Simulation summary

## hafnium gold indium carbide Hf4AuInC2 (P-6m2)
r²SCAN results
wavelength (dip in reflectance): 470 nm
reflectance (dip in reflectance): 38 %

## calcium ytterbium iodide CaYbI4 (C2/m)
HSE results
calculated band gap: 3.10 eV

## intermetallic La3Mg2Sn4 (C2/m)
r²SCAN results
elastic constant (C46): 4.6 GPa

## double perovskite Ba2LuIrO6
r²SCAN results
states at the Fermi level: 0.30 per eV per atom

## intermetallic MnAu2Zn8 (Immm)
r²SCAN results
sizes of spin moments (with spin-orbit coupling, Mn): 3.61 μB
net spin moment (with spin-orbit coupling): 3.43 μB per formula unit

## intermetallic La12Rh6Sn (Im-3)
r²SCAN results
field gradient Vzz (La): -7.68 ×10²¹ V/m²
field gradient's asymmetry (La): 0.48
quadrupole coupling size (La): 38.2 MHz
highest NQR line (La): 8.00 MHz
field gradient Vzz (Rh): 12.7 ×10²¹ V/m²
field gradient's asymmetry (Rh): 0.81

## yttrium iridium selenide Y5IrSe4 (I4/mmm)
r²SCAN results
permittivity at 633 nm (ε1): 2.4
permittivity at 633 nm (ε2): 4.9

## CaPd3Al (Cm)
r²SCAN results
energy of formation: -0.73 eV per atom